According to revTPSS, orthorhombic Zr$_{2}$PtNiSi$_{4}$ (space group Cmc2$_{1}$) (Cmc21 ordered phase, 50% dissimilar pairs) (remark: doubtful: it includes the strain energy of another functional's geometry) has a formation energy per atom of -0.59 eV per atom.

According to SCAN+rVV10, monoclinic Sn$_{2}$Pb$_{2}$HgSe$_{5}$ (space group Cm) (remark: doubtful: it includes the strain energy of another functional's geometry) has a formation energy per atom of -0.38 eV per atom.

According to HSE06, orthorhombic CaGe$_{2}$Te$_{3}$ (space group Immm) (remark: doubtful: it includes the strain energy of another functional's geometry) has a formation energy per atom of -0.58 eV per atom.

According to r2SCAN, Mg4ZnTe5 (space group R-3m) has a formation energy per atom of -0.82 eV per atom.

According to SevenNet-l3i5 (machine-learned potential), monoclinic CaAl$_{2}$SiO$_{6}$ (space group Cc) has a formation energy per atom of -2.98 eV per atom. Experiment gives CaAl2SiO6 (Ca-Al pyroxene, C2/c) a formation enthalpy of -3279 kJ/mol (298 K).

At the PET-OMat-S (machine-learned potential) level, ScPdNS (space group P4/mmm) shows a formation energy per atom of -0.77 eV per atom.

At the r2SCAN level, orthorhombic FeCo$_{4}$Pt$_{6}$Mn (space group Pmm2) (remark: doubtful: it includes the strain energy of another functional's geometry) shows a formation energy per atom of -0.26 eV per atom.

At the PBEsol level, trigonal ZnTiN$_{2}$ (space group P3m1) shows a formation energy per atom of -0.92 eV per atom.

According to vdW-DF2, monoclinic Al$_{7}$P$_{2}$As$_{3}$Sb$_{2}$ (space group Cm) (remark: doubtful: it includes the strain energy of another functional's geometry) has a formation energy per atom of -0.56 eV per atom.

According to PBEsol, tetragonal HfTiGa4Al6 (space group I-42m) has a formation energy per atom of -0.23 eV per atom.

According to PET-OMAD-S (machine-learned potential), Ti2VMo2 (space group R-3m) has a formation energy per atom of -0.10 eV per atom.

According to PBEsol, trigonal In$_{4}$B$_{2}$N$_{3}$As$_{3}$ (space group P3m1) has a formation energy per atom of 0.33 eV per atom.

According to PET-OMat-S (machine-learned potential), tetragonal Mg$_{4}$PbP$_{2}$Sb$_{2}$ (space group P4/mmm) has a formation energy per atom of -0.23 eV per atom.

According to r2SCAN, tetragonal CrAu$_{7}$ (space group P4/mmm) has a formation energy per atom of -0.05 eV per atom.

According to PBEsol, hexagonal TiIr$_{3}$SiGe (space group P$\bar{6}$m2) has a formation energy per atom of -0.19 eV per atom.

At the HSE06 level, rhombohedral Zr$_{3}$Ti$_{3}$Ir$_{2}$ (space group R32) shows a formation energy per atom of -0.51 eV per atom.

According to PET-MAD-S 1.6 (machine-learned potential), Y4N2STe2 (space group C2/m) has a formation energy per atom of -2.00 eV per atom.

At the r2SCAN level, tetragonal Zr$_{5}$IrGa$_{2}$ (space group I4/mmm) shows a formation energy per atom of -0.48 eV per atom.

According to AM05, rhombohedral Ni$_{2}$CuAl$_{4}$ (space group R$\bar{3}$m) has a formation energy per atom of -0.17 eV per atom.

At the WC level, MnNiP (space group P4/nmm) shows a formation energy per atom of -0.57 eV per atom.

At the vdW-DF-cx level, KCd2Ge2As3 (space group R-3m) shows a formation energy per atom of -0.04 eV per atom.

According to PBEsol, orthorhombic Ta$_{3}$Nb$_{2}$Al$_{6}$ (space group Cmmm) has a formation energy per atom of -0.19 eV per atom.

At the r2SCAN level, triclinic NiS$_{2}$O$_{7}$ (space group P$\bar{1}$) (remark: doubtful: it includes the strain energy of another functional's geometry) shows a formation energy per atom of -1.39 eV per atom.

According to PET-OMat-S (machine-learned potential), cubic Ag$_{2}$IrBr$_{6}$ (space group Fm$\bar{3}$m) has a formation energy per atom of -0.20 eV per atom.